Simulation summary

Task: estimate the SevenNet-0 (machine-learned potential) result for SnSi5C6 [P3m1].
Answer: bulk modulus 186 GPa

Q: What does Stillinger-Weber (force field) give for Cd₄SSeTe₂ [No. 6]?
A: The lowest zone-center optical phonon frequency (negative if imaginary) is 57.97 cm^-1.